Computed values

| formula | symmetry | system | theory | remark | ionization energy [eV] |
|---|---|---|---|---|---|
| (100) perovskite LuGaO3 surface | - | d_slab = 11.0 Å | r²SCAN+D4 | - | 6.5 |
| Sb3AsS6 | - | Se atom occupying a S lattice site (Se_S) (site 4 of 6) in a sheet, on 1 of 18 sublattice sites | HISS | doubtful: it relaxed to a cell whose proportions differ from the given one's by over 8% | 6.3 |
| (010) monoclinic Bi3AsS3 surface | P21/m, monoclinic | d_slab = 6.2 Å | HISS | - | 5.0 |
| BaCaAs2 | P-6m2 | (11-20) surface, 14.2 Å film | HISS+SOC | - | 3.0 |
| Y2GeCl2 | P-3m1 | sheet, 1 layer | r²SCAN+rVV10 | - | 4.4 |
| (11-20) trigonal InAl3N2P2 surface | P3m1, trigonal | d_slab = 5.3 Å | HSEsol | - | 5.6 |
| (110) cubic Cs2RbGaF6 surface | Fm-3m, cubic | d_slab = 6.5 Å | DFT (r2SCAN) | - | 7.1 |
| ScBiTe3 | - | neutral Sc-on-Bi antisite defect (Sc_Bi) in a sheet, 35-atom simulation cell | HISS | doubtful | 6.9 |
| (100) orthorhombic BeZn4Se3Te2 surface | Imm2, orthorhombic | d_slab = 6.1 Å | DFT (PBEsol) | - | 5.3 |
| (100) TlSe-type KInS2 surface | I4/mcm, tetragonal | d_slab = 15.4 Å | r²SCAN+SOC | - | 6.3 |
| (010) wurtzite-derived cadmium germanium nitride surface | - | d_slab = 13.7 Å | DFT (r2SCAN) | - | 5.9 |
| gadolinia | - | (11-20)-oriented film, ~7 Å thick, outermost Gd replaced by La | DFT (r2SCAN) | - | 3.7 |
| (101) tetragonal BaMgAsH surface | P4/nmm, tetragonal | d_slab = 11.9 Å | BEEF-vdW | - | 4.8 |
| (010) orthorhombic Ag3AuS2 surface | Ibam, orthorhombic | d_slab = 12.7 Å | r²SCAN+D3(BJ)-ATM | - | 5.1 |
| (100) tetragonal CaRhSiN surface | P4/nmm, tetragonal | d_slab = 3.9 Å | hybrid DFT (HSE06) | - | 3.6 |
| Ba2TiMnSe6 | - | (10-10)-oriented film, ~12 Å thick, outermost Se replaced by S | hybrid DFT (HSE06) | - | 4.3 |
| (010) monoclinic SbAlTe3 surface | P21/m, monoclinic | d_slab = 6.1 Å | hybrid DFT (HSE06) | - | 5.8 |
| (010) monoclinic Ga3Al3Sb2PAs3 surface | Cm, monoclinic | d_slab = 6.1 Å | hybrid DFT (HSE06) | - | 5.6 |
| ZrSe2Cl2 | - | F atom occupying a Cl lattice site (F_Cl) in a sheet, doped with 25% fluorine | HISS | doubtful | 6.6 |
| (100) tetragonal In2AlNAs2 surface | I-4m2, tetragonal | d_slab = 4.0 Å | DFT (r2SCAN) | - | 4.9 |
| (11-20) rhombohedral Pb4CdS3Se2 surface | R3m, rhombohedral | d_slab = 8.3 Å | hybrid DFT (HSE06) | - | 5.2 |
| PbS2 | Pa-3 | (110) surface, 9.7 Å film | mBEEF | - | 4.9 |
| monoclinic Zr2SSe2Te | Cm, monoclinic | two-dimensional structure, layer count 2 | HSE06+D3(BJ) | doubtful: this k-mesh is coarse for a metal | 5.4 |
| monoclinic PoHgSe2 | C2/m, monoclinic | two-dimensional structure, layer count 2 | MGGAC | - | 5.4 |